DFT results

r2SCAN+rVV10 gives C14H10N4O6S in P-1 a m*_DOS (electrons) of 6.6 m_0, an electron effective density of states (Nc) at 300 K of 4.3e+20 cm⁻³, an E_CB2 − E_CB1 of 0.02 eV, a hole eff. mass of 12 m_0, a m_dh* of 9.8 m_0 and an effective density of states in the valence band at 300 K of 7.7e+20 cm⁻³.

GW (G0W0@r2SCAN) gives Nb9O21(PO4) in I-4 a calculated E_gap of 4.02 eV.

r²SCAN gives TiAgB in R3m a ⟨q_Bader⟩(Ti) of 1.34 e, a ⟨q_Bader⟩(Ag) of -0.43 e and a ⟨q_Bader⟩(B) of -0.92 e.

r²SCAN gives Cs2RbZnF6 in Fm-3m a CIELAB lightness L* of 33, an a* value of 0.00, a b* of -26 and a colour coordinate C* (CIELAB) of 26.